Formula & Symmetry & System & Functional & Remark & Surface formation energy [J m⁻²] \\
\hline
Sc3In2Te6 & C2/m & (110) surface, 11.9 Å film & TM & doubtful: it includes the strain energy of another functional's geometry & 0.44 \\
NiFe2Se4 & No. 12 & (110) surface, 9.9 Å film & PET-OMat-S (machine-learned potential) & - & 0.30 \\
PbTe2 & No. 58 & (001) surface, 7.1 Å film & PET-OMat-S (machine-learned potential) & - & 0.26 \\
Ni3Cu7 & No. 12 & (110) surface, 10.2 Å film & MEAM (force field) & - & 1.54 \\
CaVB4 & P6/mmm & (11-20) surface, 4.5 Å film & r²SCAN & - & 2.38 \\
Mg6SSe5 & No. 12 & (010) surface, 5.7 Å film & GGA-PBEsol & - & 0.92 \\
Ag2GeSTe2 & No. 36 & (010) surface, 7.3 Å film & TM & doubtful: it includes the strain energy of another functional's geometry & 0.12 \\
CsScCdCl6 & P312 & (11-20) surface, 10.0 Å film & LDA & doubtful: it includes the strain energy of another functional's geometry & 0.27 \\
TiNi2Sn & No. 225 & (110) surface, 6.4 Å film & HSE12s+SOC & doubtful: it includes the strain energy of another functional's geometry & 1.84 \\
LuFeO3 orthoferrite & - & (001) surface, 10.1 Å film & HSE & - & 1.32 \\
Rb2PdH4 & No. 136 & (100) surface, 5.8 Å film & BEEF-vdW & doubtful: it includes the strain energy of another functional's geometry & 0.23 \\
SrAl2 & No. 191 & (11-20) surface, 6.9 Å film & LDA & doubtful: it includes the strain energy of another functional's geometry & 1.10 \\
Ti3W4 & R-3m & (0001) surface, 6.3 Å film & WC & doubtful: it includes the strain energy of another functional's geometry & 3.62 \\
Au2AgCuIn & No. 160 & (11-20) surface, 8.9 Å film & r²SCAN+SOC & doubtful: it includes the strain energy of another functional's geometry & 0.62 \\
RbNa2SbO4 & No. 121 & (100) surface, 14.9 Å film & MACE-MPA-0 (machine-learned potential) & - & 0.48 \\
CrPd2Au6 & No. 12 & (010) surface, 4.0 Å film & WC & not the ground state; doubtful: it includes the strain energy of another functional's geometry & 1.70 \\
Ti3Pt2NiGe3 & No. 44 & (100) surface, 8.2 Å film & GGA-PBEsol & - & 2.20 \\
MgZrAg & No. 129 & (100) surface, 11.5 Å film & HSE & doubtful: it includes the strain energy of another functional's geometry & 1.41 \\
Ba2SrCa & No. 160 & (11-20) surface, 8.3 Å film & HSE & doubtful: it includes the strain energy of another functional's geometry & 0.33 \\
FeCo2Ni2 & No. 166 & (10-11) surface, 8.5 Å film & PET-OMat-S (machine-learned potential) & - & 2.45 \\
Rb2NaZrOF5 & No. 107 & (100) surface, 12.3 Å film & SevenNet-l3i5+D3(BJ) (machine-learned potential) & - & 0.47 \\
CoNiCu2 & R-3m & (11-20) surface, 6.2 Å film & EAM (force field) & - & 1.93 \\
Sr3Ir2Ga4 & No. 12 & (010) surface, 4.5 Å film & r²SCAN & - & 0.85 \\
In3Al2As4Sb & No. 44 & (100) surface, 8.5 Å film & HSE & - & 0.56 \\